Computed values

Formula & Symmetry & System & Theory & Remark & Result \\
\hline
CaPt$_{2}$In & No. 194 & - & DFT (PBEsol) & - & near-Fermi-level density of states (DOS, window half-width ≈ 0.2 eV) 0.406 states/eV per atom; modulus of rigidity (Hill average) 39.15 GPa; E$_{VRH}$ 104.8 GPa; C$_{11}$ 175.2 GPa; C$_{12}$ 106.7 GPa; C$_{13}$ 68.96 GPa \\
MoCo3Si5 & P3m1 & - & HSE06 hybrid DFT & - & near-Fermi-level density of states (DOS, window half-width ≈ 0.2 eV) 0.157 states/eV per atom \\
VMo8 & I4/mmm & - & AM05 & - & near-Fermi-level density of states (DOS, window half-width ≈ 0.2 eV) 0.556 states/eV per atom \\
RuRh$_{2}$Pt(100) surface & No. 139 & 9.5 Å thick layer & r2SCAN meta-GGA & - & near-Fermi-level density of states (DOS, window half-width ≈ 0.2 eV) 1.295 states/eV per atom \\
RuPtP & F-43m & (110) surface, 15.7 Å film & DFT-LDA & doubtful & near-Fermi-level density of states (DOS, window half-width ≈ 0.2 eV) 0.523 states/eV per atom \\
Mn$_{2}$Ge & No. 194 & - & DFT-LDA & - & near-Fermi-level density of states (DOS, window half-width ≈ 0.2 eV) 1.095 states/eV per atom; electron spin polarization in an energy window around E$_{F}$ -16.39 %; maximum local spin moment 1.811 Bohr magnetons \\
AgIn$_{5}$ & - & thin film exposing the (010) face, approximately 13 Å thick, with Ga on the outermost In sites & HSE06 hybrid DFT & doubtful & near-Fermi-level density of states (DOS, window half-width ≈ 0.2 eV) 0.374 states/eV per atom \\
TiPd$_{7}$(100) surface & No. 139 & 9.7 Å thick layer & DFT (PBEsol) & - & near-Fermi-level density of states (DOS, window half-width ≈ 0.2 eV) 0.816 states/eV per atom \\
Y$_{2}$Mo$_{2}$Ge$_{2}$C & - & thin film exposing the (100) face, thickness: approx. 9 Å, indexing: ordered cell & BEEF-vdW & - & near-Fermi-level density of states (DOS, window half-width ≈ 0.2 eV) 0.549 states/eV per atom \\
HfCoGe(001) surface & No. 62 & 3.6 Å thick layer & r2SCAN meta-GGA & - & near-Fermi-level density of states (DOS, window half-width ≈ 0.2 eV) 0.696 states/eV per atom \\
TiAl$_{5}$ & No. 12 & - & r2SCAN meta-GGA & - & near-Fermi-level density of states (DOS, window half-width ≈ 0.2 eV) 0.633 states/eV per atom \\
NiCu3 & P4/mmm & (110) surface, 5.3 Å film & DFT (PBEsol) & - & near-Fermi-level density of states (DOS, window half-width ≈ 0.2 eV) 0.859 states/eV per atom \\
LaScTiIr$_{2}$(100) surface & No. 119 & 8.5 Å thick layer & r2SCAN+D3(BJ)-ATM & - & near-Fermi-level density of states (DOS, window half-width ≈ 0.2 eV) 0.924 states/eV per atom \\
Ir$_{2}$Pd$_{3}$(10-11) surface & No. 166 & 4.7 Å thick layer & DFT (PBEsol) & - & near-Fermi-level density of states (DOS, window half-width ≈ 0.2 eV) 1.354 states/eV per atom \\
IrRh4Al5 & P4/mmm & (101) surface, 11.7 Å film & r2SCAN+D3(BJ)+SOC & - & near-Fermi-level density of states (DOS, window half-width ≈ 0.2 eV) 0.397 states/eV per atom \\
CoPd$_{3}$(100) surface & No. 139 & 3.8 Å thick layer & PBEsol+SOC & - & near-Fermi-level density of states (DOS, window half-width ≈ 0.2 eV) 1.432 states/eV per atom; maximum local spin moment 2.170 Bohr magnetons; maximum magnitude of the site-projected orbital moment 0.092 Bohr magnetons \\
La$_{2}$Pd$_{2}$SiAs & No. 187 & - & optPBE-vdW & - & near-Fermi-level density of states (DOS, window half-width ≈ 0.2 eV) 0.530 states/eV per atom \\
MoPt$_{5}$(10-10) surface & No. 189 & 16.6 Å thick layer & r2SCAN+SOC & - & near-Fermi-level density of states (DOS, window half-width ≈ 0.2 eV) 1.029 states/eV per atom \\
RuB & - & (10-10) film, about 12 Å thick, with Ga for the outermost B & r2SCAN meta-GGA & - & near-Fermi-level density of states (DOS, window half-width ≈ 0.2 eV) 0.439 states/eV per atom \\
TiZnGa(11-20) surface & No. 187 & 12.5 Å thick layer & HSE06 hybrid DFT & - & near-Fermi-level density of states (DOS, window half-width ≈ 0.2 eV) 0.384 states/eV per atom \\
CaSn$_{2}$Bi$_{2}$(10-11) surface & No. 166 & 7.7 Å thick layer & SOGGA & doubtful & near-Fermi-level density of states (DOS, window half-width ≈ 0.2 eV) 0.488 states/eV per atom \\
Pt$_{3}$AgCu$_{8}$ & - & thin film exposing the (001) face, thickness ≈ 13 Å, indexed as {111} in the underlying cubic cell & HISS & doubtful & near-Fermi-level density of states (DOS, window half-width ≈ 0.2 eV) 0.217 states/eV per atom \\
Pt8Ge & I4/mmm & (100) surface, 8.3 Å film & r2SCAN meta-GGA & - & near-Fermi-level density of states (DOS, window half-width ≈ 0.2 eV) 1.211 states/eV per atom \\
PtNi$_{2}$Al$_{3}$(10-10) surface & No. 164 & 7.2 Å thick layer & r2SCAN meta-GGA & doubtful & near-Fermi-level density of states (DOS, window half-width ≈ 0.2 eV) 0.440 states/eV per atom \\